Computed values

We ran rev-vdW-DF2//r2SCAN+rVV10 on the reaction B-O-H* + ZrCl4 → B-O-ZrCl3* + HCl (next cycle's ligand exchange; following O-H* + BCl3 → O-BCl2* + HCl and then O-BCl2* + H2O → O-BCl(OH)* + HCl and then O-BCl(OH)* + H2O → O-B(OH)2* + HCl; the grafted B is bonded to one O of the surface) on α-cristobalite SiO2(101) with 4.9 single silanols per nm² (1.63 nm² cell) (remark: r2SCAN+rVV10 missed its lab check on barriers) and found that its activation energy from the adsorbed state is 0.65 eV, its energy of the transition state with respect to the infinitely separated reactants is -0.29 eV, its back-reaction barrier from the surface-bound products is 0.26 eV and its overall energy barrier including desorption (largest rise from any state to a subsequent one) is 0.94 eV.